When tetragonal Zr2Si2AsTe (space group P4mm, No. 99) is calculated with r2SCAN+rVV10, the density ρ is 6.30 g/cm³, the E_hull (compound itself excluded from the hull) is 36 meV per atom, the cohesive energy is 5.40 eV per atom and the DOS at the Fermi level is 0.28 per eV per atom. When cubic ThBi (space group Pm-3m, No. 221) is calculated with DFT-LDA, the net magnetization is 0.00 μB/atom. We ran r2SCAN meta-GGA on orthorhombic LaRu (space group Pnma, No. 62) and found that its atomic volume is 25.6 Å3/atom. When orthorhombic NaCuS (space group Cmcm, No. 63) is calculated with r2SCAN+rVV10, the density ρ is 3.47 g/cm³, the E_hull (compound itself excluded from the hull) is 76 meV per atom and the cohesive energy is 3.51 eV per atom. When Sr2PdO3 (space group Immm) is calculated with r2SCAN meta-GGA, the density ρ is 6.05 g/cm³, the E_hull (compound itself excluded from the hull) is -39 meV per atom and the cohesive energy is 4.97 eV per atom. As measured, it has a density of 6.06 g/cm³ (X-ray density, X-ray powder diffraction). We ran r2SCAN+rVV10 on monoclinic AgBiHgS3 (space group Cc, No. 9) and found that its E_form is -0.28 eV per atom. We ran r2SCAN+rVV10 on tetragonal ordered K0.5Na0.5AsH2 (space group I4/mcm, No. 140) and found that its atomic volume is 18.1 Å3/atom. When trigonal Bi2Te2Se (space group P-3m1, No. 164) is calculated with r2SCAN with spin-orbit coupling, the E_inv (r2SCAN, negative for inverted bands) is -0.21 eV.